First-principles data

r2SCAN run on monoclinic hafnium(IV) oxide, Sn–Sc complex (SnHf–ScHf), q = -1 (remark: such values missed their lab check) finished: initial-state O 1s core-level binding-energy shift relative to the perfect crystal, averaged over 2 atoms 3.0 Å from the defect center = -0.43 eV, initial-state ΔBE(O 1s) vs. defect-free crystal (single atom at r = 3.2 Å from defect center) = -0.06 eV, initial-state O 1s core-level binding energy shift relative to pristine bulk for an atom 3.9 Å from the defect center (3rd highest value among 3 inequivalent site types at that distance) = -0.48 eV, O 1s BE(defective) − BE(pristine), initial state only, single atom, 2nd highest value of 3 kinds of site at 3.9 Å from the defect centre = -0.13 eV, initial-state O 1s ΔBE referenced to the defect-free host (1 atom, distance to defect center 3.9 Å, algebraic maximum over 3 nonequivalent sites at that distance) = -0.07 eV, initial-state ΔBE(O 1s) vs. defect-free crystal (single atom at r = 4.1 Å from defect center) = -0.41 eV